Q: What does HISS give for an arsenic-site vacancy paired with a zinc-on-gallium substitution (VAs–ZnGa) in AsGa (spin state with total moment 0 μB for defect charge 0 and 1 μB for defect charge -1, metastable form of the defect at charge 0) (remark: one charge is never the lowest (negative U); such values missed their lab check)?
A: The PL FWHM (0 K, hole capture, initial charge -1) is 0.15 eV.

Q: What does HSE give for Ag on Si's site in alpha-quartz SiO2 in P3221 (net spin 1 μB at charge -2 and 0 μB at charge -3, in a metastable form at charge -3) (remark: an unsure charge correction; such energies were too low in their lab check)?
A: The vertical emission energy for radiative capture of an electron by the defect in charge state -2 is 0.13 eV, the vertical absorption energy for exciting an electron from the defect at charge -3 to the conduction band is 3.36 eV, the vertical emission energy for radiative hole capture at charge state -3 is 4.46 eV and the E_opt (vertical), hole photoionization to the valence band from charge -2 is 7.69 eV.

Task: estimate the PBE0-D3(BJ)/SMD//B3LYP-D4 result for the aqueous cleavage of the Si-Si bond of Si(OH)-Si at a corner of a ten-atom cage cut from silicon and capped with H, as on a (111) face (a cluster model of silicon) by water (helped by NH3) (3 further explicit waters, etchant at 1 mol/L, direct path with no adduct) (remark: this method missed its lab check).
Answer: Gibbs free energy barrier at 25 °C (largest rise from the reactants or any preceding minimum) 58.7 kJ mol⁻¹ and log10 k (Eyring, per bond, k in s⁻¹, 25 °C, 1 M etchant) 2.5

Q: What does r2SCAN+rVV10 give for the reaction Ge-Se + HBr → Ge-Br + H-Se of one molecule with one Ge-Se bond in amorphous GeSe2 (at one 2.51 Å bond picked as typical, with the attacked Ge bonded to 3 Se and 1 Ge, and the leaving Se to 3 Ge at angles of 105° and 111° to the bond, at the transition state) (remark: a learned potential made the glass; the highest of 2 saddles; a higher saddle may lie on the way)?
A: The imaginary frequency ωi of the unstable mode in an otherwise rigid glass is 646 cm^-1, the d(Ge–Se) between the attacked and leaving atoms is 3.89 angstrom, the Ge–Br distance (attacked atom to the molecule's Br) is 2.38 angstrom, the separation of the migrating hydrogen from the molecule-derived bromine is 2.93 angstrom and the d(Se_leaving–H_transferred) is 1.68 angstrom.

Q: What does HSE06 ΔSCF on r2SCAN geometries give for an O atom (of a hydroxyl; neighbours In at 2.14 Å (which has 5 O), In at 2.17 Å (6 O); H at 0.966 Å; 0.97 Å from the defect) at interstitial H (charge +1; as a hydroxyl; nearest metals In at 2.8 Å, Zn at 2.8 Å, In at 2.9 Å, Ga at 3.4 Å and In at 3.7 Å) in In-Ga-Zn oxide (amorphous, 10:1:1 metal atomic ratio) (remark: a learned potential made the glass; includes a lasting rearrangement of the glass; without the cell's charged background, about 0.2 eV higher per unit of positive charge)?
A: The O 1s core-level binding energy shift relative to the O average in the defect-free film is 1.38 eV.

Q: What does r2SCAN on r2SCAN+rVV10 geometries give for a C atom (in C6H5CoO; bonded to H, 2 C and Co; one of 5 alike) of the adsorbed product of the step CoCp(CO)2 → Co(C5H5)(CO)* + CO* on Pd(111) (clean surface) (coverage 0.95 × 10¹⁴ cm⁻²) (remark: may be in another magnetic state; the product may have lower forms)?
A: The Q_Bader of C (ground state) is -0.11 e, the net Bader charge of the core-ionized carbon atom, core-hole charge included is -1.25 e, the adsorbate Bader electron gain in the core-hole state (overstates charge transfer) is 0.77 and the initial-state C 1s CLS range over like atoms (max − min) is 0.08 eV.

Q: What does r²SCAN give for an O atom (bonded to 2 In and 2 Zn; 2.79 Å from the defect) at an O vacancy holding one H (charge -1; as H on metal; the missing O was bonded to 2 In, 1 Ga and 1 Zn; nearest metals In at 2.0 Å, In at 2.2 Å, Zn at 2.5 Å, Ga at 3.0 Å and Zn at 3.1 Å) in amorphous In-Ga-Zn oxide (In:Ga:Zn = 2:1:3) (remark: not checked against measurements; a learned potential made the glass; metals trap two of the electrons, and in HSE06 such forms are almost never as stable as charge +1; without the cell's charged background, about 0.2 eV higher per unit of positive charge; with the core hole its sign may differ)?
A: The initial-state ΔBE(O 1s) vs. the O mean in the defect-free film is 0.14 eV and the initial-state O 1s core-level shift (CLS) from the same atom's binding energy in the pristine structure is -0.01 eV.

Q: What does HSE give for Cl-doped amorphous Ga-Zn-O (one Cl_O, Ga:Zn = 1:5) (O site originally coordinated by two Ga at 1.82 and 1.84 Å and one Zn at 1.98 Å) (remark: a learned potential made the glass; not checked against measurements; one site in one model)?
A: The Fermi level, counted upwards from the conduction band minimum, at which the ion takes two electrons and parts into a neutral O vacancy and a distant ion (charge +1) is -0.06 eV.

Q: What does DD-PBE0 give for the O-site F dopant in amorphous InGaZnO (In/Ga/Zn = 2/3/1) (on a fourfold-coordinated O site with Ga (1.95, 2.12 Å) and In (2.13, 2.30 Å) neighbors in the defect-free host) (remark: a learned potential made the glass; not checked against measurements; one site in one model)?
A: The Fermi level, counted upwards from the conduction band minimum, at which the ion takes two electrons and parts into a neutral O vacancy and a distant ion (charge +1) is 0.33 eV.

Task: estimate the ωB97M-V//ωB97X-D3(BJ) result for the gas-phase oxidative addition Pt(acac)2 + CH3CH2I → Pt(C2H5)(acac)2I (acac: acetylacetonate) (remark: this method missed its lab check on activation energies; backside and radical paths weren't searched).
Answer: singlet TS enthalpy relative to isolated reactants (T = 298 K) 173.8 kJ mol⁻¹

Q: What does r2SCAN+rVV10 give for the reaction Si-O + CH3OH → Si-OCH3 + H-O of one molecule with one Si-O bond in OSG (SiCOH) with a Si-CH2-Si to Si-O-Si ratio of 1:3 (Si32C16O48H32 cell) (in the final state after cleaving one typical 1.62 Å bond of a 143° Si–O–Si bridge, attacked Si center with 3 O and 1 C ligands, leaving O linked to 2 Si) (remark: the glass is a bond-switching model; other bonds change too)?
A: The Bader charge on the attacked Si atom is 3.14 e, the AIM charge on the departing oxygen atom is -1.43 e, the Bader charge on the O atom of the molecule is -1.41 e and the Bader effective charge of the H atom that undergoes transfer is 0.62 e.

Q: What does HSE give for a Ga vacancy near the interface of pseudomorphic Al0.5Ga0.5N on GaN(0001) (3.5 Å into the Al0.5Ga0.5N from interface 2, the N face, (000-1), of GaN against Al0.5Ga0.5N, at a site bonded to 4 N) (remark: one site in one model; this method missed its lab check)?
A: The trap energy ET − EV for the -1/-2 transition, with respect to the Al0.5Ga0.5N valence band is 2.07 eV, the energy from the -1/-2 defect transition level up to the Al0.5Ga0.5N CBM is 2.07 eV, the trap energy ET − EV for the -2/-3 transition, with respect to the GaN valence band is 2.02 eV, the energy from the -2/-3 defect transition level up to the GaN CBM is 1.19 eV, the trap energy ET − EV for the -2/-3 transition, with respect to the Al0.5Ga0.5N valence band is 2.43 eV and the energy from the -2/-3 defect transition level up to the Al0.5Ga0.5N CBM is 1.71 eV.

Task: estimate the r2SCAN+rVV10 result for a supported Mg_4 cluster on bare ZrN(100) (lowest-energy isomer identified, without surface reaction) (remark: this method missed its lab check).
Answer: per-atom dissociation energy of the supported cluster into isolated adatoms 0.45 eV, ΔE per atom relative to bulk metal 0.08 eV, energy released per atom on forming the adsorbed cluster from free gas-phase atoms (positive if exothermic) 1.73 eV and splitting energy into 2-atom + 2-atom adsorbed clusters 0.89 eV

Q: What does DD-r2SCAN give for a magnesium-on-aluminum substitution paired with a magnesium-on-aluminum substitution (MgAl–MgAl) in alpha-Al2O3 (lowest formation energy configuration for each q) (remark: not checked against measurements)?
A: The relaxation volume for q = -1, EF at the VBM is 9.7 Å³ and the relaxation volume ΔV_rel of the -1 charge state, Fermi energy at the conduction band edge is 1.7 Å³.

Task: estimate the DD-RSH-CAM result for a tungsten-on-zinc substitution (WZn) in MgO2Zn in #26 (ordered alloy).
Answer: minimum W–O interatomic distance in charge state +4 1.79 angstrom, displacement of W from the lattice site in charge state +4 0.25 angstrom, minimum W–O interatomic distance in charge state +3 1.82 angstrom, displacement of W from the lattice site in charge state +3 0.29 angstrom, minimum W–O interatomic distance in charge state +2 1.92 angstrom and displacement of W from the lattice site in charge state +2 0.32 angstrom

Q: What does HSE give for Cd on Ga's site next to a vacancy of N in wurtzite GaN in P63mc (charge +1, spin 1/2, about Cs symmetry, nucleus: Ga with 4 N at 1.89 to 1.96 Å, 3.18 Å from the atom with the most spin) (remark: this charge is never the stable one; the sign means little, as η is near 1)?
A: The CQ(⁶⁹Ga) is -13.8 MHz and the asymmetry parameter η is 0.98.

Task: estimate the HSE result for O-deficient site (V_O) with added S close to the a-HfO2/a-SiO2 interface (d_int = 1.2 Å (in a-HfO2, from interface #1)) (remark: one site in one model; includes a wider rearrangement of the stack; not checked against measurements).
Answer: E_bind of S (isolated-atom reference, positive = stable against loss of the atom), same charge 0 with and without the atom 5.92 eV and sulfur binding energy (positive when bound, relative to the free atom) for EF at the bottom of the conduction band of amorphous HfO2 5.92 eV

Q: What does r2SCAN on r2SCAN+rVV10 geometries give for a surface Hf atom (bonded to 6 O, and to N of the adsorbate; 1.6 Å below the adsorbate-free surface's top heavy atom) beside the adsorbed product of the step O-Ta(NMe2)4* + H2O → O-Ta(NMe2)3(OH)* + HNMe2 (earlier: Ta(NMe2)5 binds at O-H and loses NMe2 as HNMe2) on hydroxylated monoclinic HfO2(-111), with 2.3 terminal OH and 2.3 bridging OH per nm² (coverage 0.76 per nm²) (remark: the product may have lower forms)?
A: The Q_Bader of Hf (ground state) is 2.61 e and the net Bader charge of the core-ionized hafnium atom, core-hole charge included is 2.74 e.

Q: What does r²SCAN give for vacancy-assisted silver migration in NNb in #187 (substitutional on the N site, paired with a N vacancy, chemical potentials limited by the elemental phases or spontaneous vacancy formation, competing compounds neglected) (remark: this method missed its lab check; an upper bound; diffusion in real samples may be far faster)?
A: The Q with thermal equilibrium vacancies (Nb-rich limit) is 4.34 eV and the Q with thermal equilibrium vacancies (N-rich limit) is 7.00 eV.

Task: estimate the HSE06 on r2SCAN geometries result for an O atom (bonded to 4 In at 2.14 to 2.21 Å) in amorphous In2O3 (a-In2O3) (quenched structure 5, no defects) (remark: such values missed their lab check; a learned potential made the glass).
Answer: ¹⁷O QCC (C_Q) 1.55 MHz

Task: estimate the RPBE//r2SCAN+rVV10 result for the etch step (*N)TiF3 + HCl(g) → *NH + TiClF3(g) (HCl breaking the last Ti-N back bond; once the site has reacted with 2 HF; Ti in place of the reacting Si atom; the site also has a dative bond to *NH; the site also has a dative bond to *NH2) on β-Si3N4(0001) (NH2: 6.0 nm⁻², NH: 6.0 nm⁻²) (A_cell = 1.50 nm²) (remark: r2SCAN+rVV10 missed its lab check on barriers; a higher saddle may lie on the way; a lower path may exist; a proton is already shared or passed in the adsorbed state; the reference surface relaxed to a lower form).
Answer: E_act (adsorbed reactants → TS) 3.80 eV

Task: estimate the r²SCAN result for vacancy-assisted rhenium migration in Mo3Si in #223 (substitutional on the Mo site, paired with V_Mo).
Answer: q_Bader(Re) at the transition state -0.64 e, transition-state rhenium magnetic moment 0 Bohr magnetons, saddle-point relaxation volume -2.5 Å³, minimum Re-Si distance at the transition state 2.40 angstrom and minimum Re-Mo distance at the transition state 2.49 angstrom

Task: estimate the HISS result for a Si dangling bond (backed by three N) near the interface of Si3N4 on the polar faces of Al0.25Ga0.75N (1.0 Å into the amorphous Si3N4 from interface 2, the N face, (000-1), of Al0.25Ga0.75N against Si3N4, total charge 0, reaction: Si-H + H′2 → Si-H′ + HH′) (remark: one path at one site in one model; not checked against measurements).
Answer: initial-state energy relative to the isolated neutral passivated site and gas-phase H2 0.81 eV, transition-state energy ETS referenced to the isolated neutral passivated dangling bond and H2(g) 2.81 eV and energy of the final state with respect to the neutral passivated site alone and a free H2 molecule 0.15 eV

Task: estimate the r2SCAN+rVV10//rev-vdW-DF2 result for the reaction Ir(EtCp)(chd)* → Ir(EtCp)* + chd* on Ir(211) precovered with 5.5 H per nm² (1.82 nm² cell, chd: 1,3-cyclohexadiene) (remark: the same calculation in rev-vdW-DF2 missed its lab check on clean surfaces' barriers; DFT didn't follow the whole path; the saddle is mainly another motion than the bond's breaking).
Answer: TS energy vs. gas-phase reactant -2.70 eV